First-principles data

At the rSCAN level, Cu$_2$AlGaI$_8$ [No. 5] (remark: doubtful: it includes the strain energy of another functional's geometry) shows a CuGaI$_4$–CuAlI$_4$ mixing energy (I-4 endmembers as reference) of -0.057 meV atom⁻¹.